DFT results

## Hf₂VSnS₈ (space group #10), atomically thin sheet, 1L nanosheet
rVV10 results
workfunction: 6.1 eV